Calculated properties

| Formula | Case | Functional | Remark | Result |
|---|---|---|---|---|
| rock-salt MgO with 2 Cd for Mg in 16 formula units | one quasi-random cell, stress-free, space group Fmmm, pseudocubic axes a ≤ b ≤ c, single domain at 0 K and fixed strain | r²SCAN+rVV10 with PBEsol's Born charges and ε∞ | this method missed its lab check; r2SCAN+rVV10 misses the rise in permittivity seen in real (Be,Mg)O films | orientationally averaged static dielectric constant 11.7; ε_a(0) 11.6; static κ along the b axis 11.6; zero-frequency relative permittivity for E ∥ c 11.8 |
| the reaction HCOOH* → COOH* + H* on Mo(321) precovered with 7.2 Cl per nm² | 1.11 nm² cell | rev-vdW-DF2 | this method missed its lab check on clean surfaces' barriers; the layer rearranges into a higher form than its reference, and a lower one may exist; the barrier may be too high, as the path starts above the reactants' lowest state | E_TS − E_IS, with the adsorbed reactant as initial state 0.57 eV |